DFT results

Formula	Symmetry	System	Method	Remark	Result
Mg3Zn3S2Se4	P3m1	-	DFT (PBEsol)	-	elastic Debye temperature 272.2 K
Y2Mn3CoGe4	P-4m2	-	PET-OMat-S (machine-learned potential)	-	lowest optical phonon at the zone centre (negative if imaginary) 82.41 cm⁻¹
Mn2BaF6	P-31m	lattice parameters set to PbMn2F6 values	DFT (PBEsol)	-	largest spin moment on one atom 4.541 μB
Sn2SrRb2S4	C2/m	-	SG4	doubtful	hole mass (harmonic mean over directions) 0.551 m_e
Mn2Fe3Pt2Ni3	P4/mmm	-	AM05	doubtful: it includes the strain energy of another functional's geometry	formation energy -0.1 eV per atom
Ga2Au2Sr	P4/nmm	at 4 GPa	PET-OMat-S (machine-learned potential)	-	volume 21 Å³ per atom
TiBa2O3H	Immm	-	SevenNet-l3i5 (machine-learned potential)	-	elastic Debye temperature 353.2 K
NiCa2N2	C2/m	[010] axis strained uniaxially by -0.5%	optB88-vdW	-	density of states within about 0.2 eV of the Fermi level 0.385 states/eV per atom
Pt3MnLa2As4	P-4m2	(110)-layered antiferromagnetic order	DFT (PBEsol)	-	net magnetic moment 0.0 μB per atom
TlC4O2F2	P-1	[010] axis strained uniaxially by +0.75%	DFT (r2SCAN)	-	energy relative to the unstrained cell -0.040 meV/atom; uniaxial stress, positive in tension 0.148 GPa
InGaTe2	P3m1	-	MACE-MPA-0+D3(BJ) (machine-learned potential)	-	elastic constant C44 11.01 GPa; Poisson's ratio (Hill average) 0.238
GaB3N2P2	-	2D form, uniaxial ΔL/L_0 = -1% along the in-plane direction orthogonal to a shortest lattice vector	vdW-DF3-opt2	doubtful	ionization potential 5.4 eV
Pb3ZnS2Se2	P3m1	-	DFT-LDA	-	hole mass (harmonic mean over directions) 0.607 m_e
Ni4Pt4Fe5	I4/m	-	DFT (PBEsol)	-	net magnetic moment 1.4 μB per atom
LiTiHf2O6	I4/m	-	v2-sregTM	-	density of states within about 0.2 eV of the Fermi level 0.370 states/eV per atom
CSi7	P-4m2	-	DFT (r2SCAN)	-	density of states within about 0.2 eV of the Fermi level 0.025 states/eV per atom; shear modulus (Hill average) 78.09 GPa; Young's modulus (Hill average) 189.8 GPa; elastic constant C11 215.8 GPa; elastic constant C12 43.94 GPa; elastic constant C13 70.53 GPa